Simulation summary

## BaYCuTe3(0 1 0) [Cmcm, #63], slab: large
the study of adsorption in HSE06 (starting from r²SCAN's structures) results
remark: at this coverage
DFT-HSE06 adsorption energy of atomic hydrogen: 0.98 eV

## LiCeCuTe4 [P4/nmm, #129]
r²SCAN+rVV10 results
remark: the magnetic order is undecided
net magnetization: 0.00 μB/atom

## Cu2Al2Se3S [C2, #5], Ni interstitial
the study of a defect (r²SCAN, against HSE06's band edges) results
defect formation energy at mid-gap under the most favorable growth conditions: 1.76 eV
energy to form the interstitial from its elemental reservoir at a mid-gap Fermi level: 1.67 eV

## Zr5Sb3 [Pnma, #62]
r²SCAN+rVV10 results
ρ: 7.55 g/cc
formation energy ΔE_cp relative to the most competing phases: 14 meV/atom
cohesive energy per atom: 5.59 eV/atom
DOS at E_F: 0.57 per eV per atom